r2SCAN predicts that a Cl interstitial (Cl_i) in orthorhombic LaInO3 [Pnma] (remark: with the framework broken) has an E_b of one added Cl atom of -3.47 eV.
r2SCAN predicts that Ti3Nb2Mo [P21/m] has an atomic volume of 17.0 Å3/atom.